DFT results

Formula & Case & Functional & Remark & Result \\
\hline
the reaction SiCl3* → SiCl2* + Cl* on Sc/Si-terminated ScSi(010) (axes c < a < b) & - & optB88-vdW//rev-vdW-DF2 & the same calculation in rev-vdW-DF2 missed its lab check; the program warned about an electronic state; the saddle has no imaginary mode on a rigid slab; the barrier may be too low, as DFT didn't follow the whole path & activation barrier relative to the adsorbed reactant 0.00 eV \\
NH₂/NH-terminated amorphous Si₃N₄ (4.3 NH₂/nm², 4.3 NH/nm²) & reaction [C2H3O2]* + MoO2Br2 → Br* + [C2H3O2]MoO2Br at a full inhibitor layer of acetic acid (bound by AcOH + NH2* → C2H3O2* + NH3; 4.3 per nm²), less one molecule per cell,, 1.16 nm² supercell & rev-vdW-DF2//r2SCAN+rVV10 & not checked against measurements; its edge-sharing tetrahedra may be unusually reactive; one patch of a glass that a learned potential made; the slab has a lower form & ΔE_r for non-interacting reactants going to non-interacting products 0.38 eV \\